Simulation summary

| Compound | Case | Method | Remark | Fermi contact term for ¹¹⁵In [MHz] | Principal value of A(¹¹⁵In) with the smallest magnitude [MHz] | ¹¹⁵In HFCC (intermediate-magnitude principal component) [MHz] | ¹¹⁵In HFCC (largest-magnitude principal component) [MHz] |
|---|---|---|---|---|---|---|---|
| amorphous InGaZnO4 (cooled at 3 K/ps) | In atom (neighbours O at 2.04, 2.07, 2.09, 2.11 and 2.34 Å; nearest metal Zn at 3.04 Å; 3.65 Å from the defect) at an O vacancy holding one H (charge 0; as H on metal; the missing O was bonded to 1 In and 2 Ga; nearest metals Ga at 1.8 Å, Ga at 2.2 Å, In at 2.4 Å, In at 3.2 Å and In at 3.7 Å) | r²SCAN | not checked against measurements; a learned potential made the glass; it may ionize in a larger cell; this method's Ga and In couplings were 30 to 70% too small in two measured radicals; the isotropic part lacks core polarization; this form is never the stable one in HSE06 | 190 | 187 | 188 | 194 |
| non-crystalline In–Ga–Zn oxide with [In]:[Ga]:[Zn] = 1:1:2 | In atom (neighbours O at 2.07, 2.11, 2.14, 2.15 and 2.35 Å; nearest metal Zn at 3.04 Å; 4.22 Å from the defect) at an O vacancy holding one H (charge 0; as H on metal; the missing O was bonded to 1 In, 1 Ga and 1 Zn; nearest metals In at 2.0 Å, Zn at 2.2 Å, Ga at 2.4 Å, Zn at 3.1 Å and Zn at 3.2 Å) | r²SCAN | not checked against measurements; a learned potential made the glass; it may ionize in a larger cell; this method's Ga and In couplings were 30 to 70% too small in two measured radicals; the isotropic part lacks core polarization; this form is never the stable one in HSE06 | 138 | 134 | 134 | 147 |
| non-crystalline In–Ga–Zn oxide with [In]:[Ga]:[Zn] = 4:2:3 | In atom (neighbours O at 2.03, 2.13, 2.15, 2.20 and 2.21 Å; nearest metal Ga at 2.96 Å; 4.95 Å from the defect) at an O vacancy holding one H (charge 0; as H on metal; the missing O was bonded to 1 In, 1 Ga and 1 Zn; nearest metals Ga at 2.1 Å, Zn at 2.2 Å, In at 2.5 Å, Zn at 3.0 Å and Zn at 3.5 Å) | LAK on r2SCAN geometries | not checked against measurements; a learned potential made the glass; it may ionize in a larger cell; the isotropic part lacks core polarization; this form is never the stable one in HSE06 | 121 | 112 | 112 | 140 |
| amorphous indium zinc oxide with an atomic In:Zn ratio of 2:1 | In atom (neighbours O at 2.02, 2.04, 2.29, 2.30 and 2.31 Å; nearest metal Zn at 3.11 Å; 5.12 Å from the defect) at an O vacancy with one H 2.7 Å away (charge 0; as H on metal; the missing O was bonded to 3 In; the metals nearest to the vacant site are In at 1.7 Å, Zn at 2.4 Å, In at 2.5 Å, Zn at 2.5 Å and Zn at 3.2 Å) | LAK on r2SCAN geometries | not checked against measurements; a learned potential made the glass; the structure isn't a minimum in HSE06; it may ionize in a larger cell; the isotropic part lacks core polarization; this form is never the stable one in HSE06 | 17.2 | 16.7 | 16.9 | 17.9 |
| amorphous indium gallium oxide with an atomic In:Ga ratio of 1:2 | In atom (neighbours O at 2.16, 2.17, 2.22, 2.22, 2.26 and 2.28 Å; nearest metal Ga at 3.10 Å; 5.88 Å from the defect) at an O vacancy holding one H (charge 0; as H on metal; the missing O was bonded to 4 In; nearest metals In at 2.0 Å, In at 2.3 Å, In at 2.4 Å, Ga at 3.4 Å and Ga at 3.6 Å) | r²SCAN | not checked against measurements; a learned potential made the glass; it may ionize in a larger cell; this method's Ga and In couplings were 30 to 70% too small in two measured radicals; the isotropic part lacks core polarization; this form is never the stable one in HSE06 | 266 | 265 | 265 | 267 |